Calculated properties

According to r²SCAN, rhombohedral Ge7Pb3 (space group R3m) (on the lattice of Sn3Ge7) has a computed electronic band gap of 0.00 eV.
According to PBEsol, tetragonal HfSn2Ti (space group P4/mmm) has an average DOS within approximately ±0.2 eV of the Fermi level of 0.570 states/eV per atom, an average band velocity magnitude at EF of 4.386 10⁵ m/s, a free-carrier plasma energy averaged over all directions of 4.668 eV, a ħω_p,ab of 4.865 eV, a ρ × λ (directional average) of 13.68 10⁻¹⁶ Ω m² and a resistivity–mean free path product in the basal plane of 12.86 10⁻¹⁶ Ω m².
At the HSE06 level, rhombohedral Mg4O5Zn (space group R-3m) (at 12 GPa) shows a computed lowest direct band-gap energy E_dir of 5.826 eV.
At the PET-OMat-S (machine-learned potential) level, hexagonal AlNNb2 (space group P6_3/mmc) shows a mean atomic volume of 14.3 Å3/atom.